Computed values

We ran DFT (LDA) on PbSn₂MgO₄ in I4mm (remark: doubtful: the cell and its end members may not have kept one structure) and found that its excess enthalpy over a mechanical mixture of I4mm Sn₃PbO₄ and I4mm Mg₃PbO₄ is 2.134 meV/atom.
We ran DFT (r2SCAN) on Br at the Se position (site 2 of 6) in a sheet of HfZr₃Se₈ (1/24 substitution) and found that its lattice constant a is 3.798 Å, its unit-cell parameter b is 10.73 Å, its vertical height h between the lowest and highest atoms is 6.122 Å, its mean dopant-site bond length (CN = 4) is 2.921 Å and its areal strain based on area per atom is 0.769 %.
When NbTaLu₂O₈ in Immm is calculated with MACE-MPA-0 (machine-learned potential), the volume is 13 Å3/atom.
We ran DFT-PBEsol on Al₅P₂As₃ in I4̄m2 and found that its incompressibility is 78 GPa.
We ran DFT (r2SCAN) on the (010) surface plane of GaIn₂Sb₃ in Imm2 (13.5 Å thick) and found that its ionization potential is 4.6 eV.
We ran DFT-PBE on the neutral Al vacancy in Al₂GaAsSb₂ in Cm (30-atom cell, chemical potentials of the pure elements) (remark: doubtful: it includes the strain energy of another functional's geometry) and found that its energy of formation is 2.3 eV.
We ran hybrid DFT (HSE06) on Sb at the Ge position in Zn₂Mg₂SiGeS₈ in C2/m (1/4 substitution) and found that its largest on-site spin moment is 0.095 μB.
When Ni2MnSn (Fm-3m) is measured, the saturation moment per atom is 1.02 μB. When Heusler Ni2MnSn in Fm-3m is calculated with DFT-PBE, the magnetic moment per atom is 1.0 μ_B/atom.
In experiments on SiO2 (amorphous), the ionisation energy is 9.4 eV. When the (110) surface plane of silicon dioxide in I4̄ (6.3 Å thick) is calculated with DFT-PBE, the ionization potential is 8.1 eV.
When the (112̄0) surface plane of Zn₃MgO₄ in R3m (8.1 Å thick) is calculated with PBE+D3(BJ), the ionization potential is 5.7 eV.
When Te at the P position in In₄PN₃ in P4̄3m (1/4 substitution) is calculated with DFT (r2SCAN), the calculated E_gap (HOMO-LUMO) is 0.000 eV.
Measurements on Mn2Sb (P4/nmm) find an ordered moment of 2.13 μB (Cu2Sb type, for Mn, site M(I)). We ran DFT (LDA) on dimanganese antimonide in P4/nmm (remark: not the ground state) and found that its DOS near E_F (about ±0.2 eV) is 0.990 states/eV per atom, its spin polarization near E_F is -9.49 % and its largest on-site spin moment is 3.004 μB.